Calculations on a W atom (in Cl4W; bonded to 4 Cl, and to 2 O of the surface) of the adsorbed product of the step O-H* + O-WCl5* → (O)2WCl4* + HCl (earlier: WCl6 binds at O-H and loses Cl as HCl) on amorphous SiO2 with 4.1 OH per nm² (coverage 0.69 per nm²) with r2SCAN+rVV10 (remark: one small patch, and a learned potential made the glass; the surface is metastable, as it has a lower form; the product may have lower forms) yield a smallest bonded W–Cl distance of 2.29 Å, a longest W-Cl bond distance of 2.35 Å, a shortest adsorbate–surface W–O distance of 1.87 Å, a maximum bond length r_max(W–O_surf) of 1.89 Å and a perpendicular height above the outermost heavy atom of the adsorbate-free substrate of 0.4 Å.